Calculated properties

We ran HISS + transition-state theory with a kT/h prefactor on an O vacancy near the interface of amorphous ZrO2 on amorphous Al2O3 (1.8 Å into the amorphous ZrO2 from interface 1, total charge +1, reaction: H in the O vacancy → the vacancy + H on a nearby anion) (remark: one path at one site in one model; an end point may not be fully relaxed; the path dips below its start; not checked against measurements) and found that its base-10 logarithm of the zero-point-corrected forward rate in s⁻¹ at 125 °C is -29.8 and its base-10 logarithm of the zero-point-corrected forward rate in s⁻¹ at 400 °C is -12.1.

We ran HSE06 + transition-state theory with a kT/h prefactor on V_O near the a-HfO2/a-InGaZnO4 interface (1.1 Å into the amorphous HfO2 from interface 1, total charge +2, reaction: H in the O vacancy + H on a nearby anion → the vacancy + H2) (remark: one path at one site in one model; the H2 is bound to the site; not checked against measurements) and found that its base-10 logarithm of the zero-point-corrected forward rate in s⁻¹ at 125 °C is 5.2 and its base-10 logarithm of the zero-point-corrected forward rate in s⁻¹ at 400 °C is 8.6.

We ran HSE06 + transition-state theory with a kT/h prefactor on an As dangling bond with two Ga and one Al back bonds near the interface between Al2O3 and As-terminated GaAs(001) (1.0 Å into the GaAs from interface 2, the lower As-terminated (001) face of GaAs against Al2O3, total charge +1, reaction: among the atoms of As-H + H in a bond of the channel, a step that breaks As-Al and As-H and forms As-H and Ga-As) (remark: one path at one site in one model; a more direct path may be much lower; not checked against measurements) and found that its base-10 logarithm of the zero-point-corrected forward rate in s⁻¹ at 125 °C is 5.4, its base-10 logarithm of the zero-point-corrected forward rate in s⁻¹ at 400 °C is 8.7, its log10(k_rev/s⁻¹) with zero-point energy correction at 125 °C is -7.4 and its log10(k_rev/s⁻¹) with zero-point energy correction at 400 °C is 1.1.

When a Si dangling bond backed by two C and one N near the nitrided SiO₂/4H-SiC(11-20) interface (0.6 Å into the 4H-SiC from interface 1, total charge 0, reaction: Si• + NH3 → Si-NH2 + H) is calculated with r2SCAN+rVV10 + transition-state theory with a kT/h prefactor (remark: one path at one site in one model; the bonds that change differ from those named; not checked against measurements), the base-10 logarithm of the zero-point-corrected forward rate in s⁻¹ at 125 °C is 0.7, the base-10 logarithm of the zero-point-corrected forward rate in s⁻¹ at 400 °C is 5.9, the log10(k_rev/s⁻¹) with zero-point energy correction at 125 °C is 9.7 and the log10(k_rev/s⁻¹) with zero-point energy correction at 400 °C is 11.2.

When near-interface V_O in a HfO2/SiO2/Si(001) heterostructure (0.3 Å into the Si from interface 1, the upper (001) face of Si against SiO2, total charge 0, reaction: Si-Si + HF → Si-F + H-Si) is calculated with r2SCAN + transition-state theory with a kT/h prefactor (remark: one path at one site in one model; not checked against measurements), the base-10 logarithm of the zero-point-corrected forward rate in s⁻¹ at 125 °C is 0.0, the base-10 logarithm of the zero-point-corrected forward rate in s⁻¹ at 400 °C is 5.5, the log10(k_rev/s⁻¹) with zero-point energy correction at 125 °C is -7.3 and the log10(k_rev/s⁻¹) with zero-point energy correction at 400 °C is 1.2.

We ran r2SCAN + transition-state theory with a kT/h prefactor on oxygen vacancy near the a-SiO2/a-InGaZnO4 interface (model 2) (2.1 Å into the amorphous InGaZnO4 from interface 2, total charge +1, reaction: H in the O vacancy → the vacancy + H on a nearby anion) (remark: one path at one site in one model; an end point may not be fully relaxed; may include a change elsewhere in the stack; the reactants have a lower arrangement; not checked against measurements) and found that its base-10 logarithm of the zero-point-corrected forward rate in s⁻¹ at 125 °C is 0.8 and its base-10 logarithm of the zero-point-corrected forward rate in s⁻¹ at 400 °C is 6.0.

We ran RPBE + transition-state theory with a kT/h prefactor on a normally bonded Si-Si pair near the interface between SiO2 and the (001) face of Si0.75Ge0.25 constrained to the Si in-plane lattice parameter (1.6 Å into the Si0.75Ge0.25 from interface 1, total charge 0, reaction: among the atoms of Si-Si + H2O, a step that breaks Si-Si and O-H and forms Si-O, Si-H and Si-O) (remark: one path at one site in one model; a more direct path may be much lower; not checked against measurements) and found that its base-10 logarithm of the zero-point-corrected forward rate in s⁻¹ at 125 °C is -13.8, its base-10 logarithm of the zero-point-corrected forward rate in s⁻¹ at 400 °C is -2.6, its log10(k_rev/s⁻¹) with zero-point energy correction at 125 °C is -9.7 and its log10(k_rev/s⁻¹) with zero-point energy correction at 400 °C is -0.2.

When an O vacancy near the interface of amorphous Al2O3 on amorphous InGaZnO4 (0.4 Å into the amorphous Al2O3 from interface 2, total charge +2, reaction: H in the O vacancy + H on a nearby anion → the vacancy + H2) is calculated with HISS + transition-state theory with a kT/h prefactor (remark: one path at one site in one model; not checked against measurements), the base-10 logarithm of the zero-point-corrected forward rate in s⁻¹ at 125 °C is -6.5 and the base-10 logarithm of the zero-point-corrected forward rate in s⁻¹ at 400 °C is 1.7.

When V_O near the a-Al2O3/a-In3GaZn2O8 interface (5.2 Å into the amorphous Al2O3 from interface 1, total charge +1, reaction: H in the O vacancy → the vacancy + H on a nearby anion) is calculated with r2SCAN + transition-state theory with a kT/h prefactor (remark: one path at one site in one model; not checked against measurements), the base-10 logarithm of the zero-point-corrected forward rate in s⁻¹ at 125 °C is -30.5, the base-10 logarithm of the zero-point-corrected forward rate in s⁻¹ at 400 °C is -12.5, the log10(k_rev/s⁻¹) with zero-point energy correction at 125 °C is -1.6 and the log10(k_rev/s⁻¹) with zero-point energy correction at 400 °C is 4.6.

We ran HSE06 + transition-state theory with a kT/h prefactor on an O vacancy near the interface of amorphous Al2O3 on amorphous InGaZn4O7 (0.2 Å into the amorphous Al2O3 from interface 1, total charge +2, reaction: H in the O vacancy + H on a nearby anion → the vacancy + H2) (remark: one path at one site in one model; not checked against measurements) and found that its base-10 logarithm of the zero-point-corrected forward rate in s⁻¹ at 125 °C is -6.1, its base-10 logarithm of the zero-point-corrected forward rate in s⁻¹ at 400 °C is 1.9, its log10(k_rev/s⁻¹) with zero-point energy correction at 125 °C is 9.7 and its log10(k_rev/s⁻¹) with zero-point energy correction at 400 °C is 11.2.

We ran HISS + transition-state theory with a kT/h prefactor on a Si dangling bond (backed by three Si, a centre of the Pb family) near the interface of Si4O5N2 on Si(001) (0.9 Å into the Si from interface 1, total charge 0, reaction: Si-H + H′2 → Si-H′ + HH′) (remark: one path at one site in one model; the same calculation in HSE06 missed its lab check) and found that its base-10 logarithm of the zero-point-corrected forward rate in s⁻¹ at 125 °C is -13.8, its base-10 logarithm of the zero-point-corrected forward rate in s⁻¹ at 400 °C is -2.7, its log10(k_rev/s⁻¹) with zero-point energy correction at 125 °C is -12.3 and its log10(k_rev/s⁻¹) with zero-point energy correction at 400 °C is -1.8.

When a near-interface Ga dangling bond with three N back-bonds at SiO2 on both polar faces of Al0.25Ga0.75N (0.6 Å into the Al0.25Ga0.75N from interface 1, the metal face, (0001), of Al0.25Ga0.75N against SiO2, total charge 0, reaction: Ga• + H2 → Ga-H + H) is calculated with r2SCAN+rVV10 + transition-state theory with a kT/h prefactor (remark: one path at one site in one model; the H2 is bound to the site; the released atom ends up bonded, not free; not checked against measurements), the base-10 logarithm of the zero-point-corrected forward rate in s⁻¹ at 125 °C is -0.5, the base-10 logarithm of the zero-point-corrected forward rate in s⁻¹ at 400 °C is 5.2, the log10(k_rev/s⁻¹) with zero-point energy correction at 125 °C is 2.2 and the log10(k_rev/s⁻¹) with zero-point energy correction at 400 °C is 6.8.

When a Si dangling bond (backed by three Si) near the interface of SiO2 on Si(001) (model 3) (0.8 Å into the Si from interface 2, total charge +1, reaction: Si-H + H in a bond of the channel → bare Si + H2) is calculated with HISS + transition-state theory with a kT/h prefactor (remark: one path at one site in one model; the H2 is bound to the site; the reactants have a lower arrangement; the same calculation in HSE06 missed its lab check), the base-10 logarithm of the zero-point-corrected forward rate in s⁻¹ at 125 °C is 1.2 and the base-10 logarithm of the zero-point-corrected forward rate in s⁻¹ at 400 °C is 6.2.

When a threefold-coordinated Si atom bonded to two Ge and one Si close to the interface between a HfO2/SiO2 bilayer and Si0.75Ge0.25(001) epitaxially strained to Si (0.6 Å into the Si0.75Ge0.25 from interface 4, the lower (001) face of Si0.75Ge0.25 against SiO2, total charge 0, reaction: Si-F + H2O → Si-OH + HF) is calculated with RPBE + transition-state theory with a kT/h prefactor (remark: one path at one site in one model; not checked against measurements), the base-10 logarithm of the zero-point-corrected forward rate in s⁻¹ at 125 °C is -4.4, the base-10 logarithm of the zero-point-corrected forward rate in s⁻¹ at 400 °C is 2.9, the log10(k_rev/s⁻¹) with zero-point energy correction at 125 °C is -2.0 and the log10(k_rev/s⁻¹) with zero-point energy correction at 400 °C is 4.3.

When an O vacancy near the interface of amorphous HfO2 on amorphous SiO2 (0.3 Å into the amorphous HfO2 from interface 1, total charge +1, reaction: H in the O vacancy → the vacancy + H on a nearby anion) is calculated with HSE06 + transition-state theory with a kT/h prefactor (remark: one path at one site in one model; not checked against measurements), the base-10 logarithm of the zero-point-corrected forward rate in s⁻¹ at 125 °C is -12.5 and the base-10 logarithm of the zero-point-corrected forward rate in s⁻¹ at 400 °C is -1.9.

We ran HSE06 + transition-state theory with a kT/h prefactor on non-defect Al-O bond near the interface of a-InGa3Zn2O8 covered by a-Al2O3 (1.9 Å into the amorphous Al2O3 from interface 1, total charge 0, reaction: Al-O + H2 → Al-H + H-O) (remark: one path at one site in one model; not checked against measurements) and found that its base-10 logarithm of the zero-point-corrected forward rate in s⁻¹ at 125 °C is 3.1 and its base-10 logarithm of the zero-point-corrected forward rate in s⁻¹ at 400 °C is 7.4.